MnPt4Co4 (space group I4/mmm) by PBEsol+DMFT -> largest lasting moment of a d shell in the paramagnet 3.677 μB, largest instantaneous moment of a d shell 3.826 μB
Zr6FeSi2 (space group P31m) by PBEsol+DMFT -> largest lasting moment of a d shell in the paramagnet 0.284 μB, largest instantaneous moment of a d shell 1.783 μB
Co5Sb4 (space group I4/m) by PBEsol+DMFT -> largest lasting moment of a d shell in the paramagnet 0.603 μB, largest instantaneous moment of a d shell 1.510 μB, mass enhancement of the quasiparticles 1.610
AgAlTe2 (space group I-42d), Cr substituting for Al, 1 in 10 by PBEsol+DMFT -> largest lasting moment of a d shell in the paramagnet 3.911 μB, largest instantaneous moment of a d shell 4.063 μB